Simulation summary

Compound, Space group, System, Functional, Remark, Formation energy [eV]
TaSiC2, P3m1, "point defect V_Si× (site 1 of 3), 36-site supercell, all Δμ = 0 relative to the elemental phases", PBE, -, 3.35
Ti3Ir3GeSi2, P3, "point defect V_Si× (next to 6 Ir and 3 Ti), 27-site supercell, all Δμ = 0 relative to the elemental phases", r2SCAN, doubtful: it includes the strain energy of another functional's geometry, 2.08
In2GaAs3, P3m1, "point defect H_i×, 24-site supercell, all Δμ = 0 relative to the elemental phases", LAK, doubtful: it includes the strain energy of another functional's geometry, 1.62
LiScO2, I41/amd, "neutral O vacancy, 32-atom cell, from the pure elements", revPBE, doubtful: it includes the strain energy of another functional's geometry, 6.64
2H-silicon carbide, -, "point defect C_Si×, 36-atom host supercell, C-rich regime", SCAN, doubtful: it includes the strain energy of another functional's geometry, 3.26
ordered Hf0.25Zr0.5Ti0.25Si, Pm, "point defect V_Hf×, 32-site supercell, all Δμ = 0 relative to the elemental phases", r2SCAN, -, 3.75
hafnium nitride, P63/mmc, "point defect V_N×, 36-atom host supercell, N-rich regime", PET-OMat-S (machine-learned potential), -, 3.41
Fe3Ag, Pm-3m, "point defect Fe_Ag×, 32-atom host supercell, Fe-rich regime", AM05, doubtful: it includes the strain energy of another functional's geometry, 0.81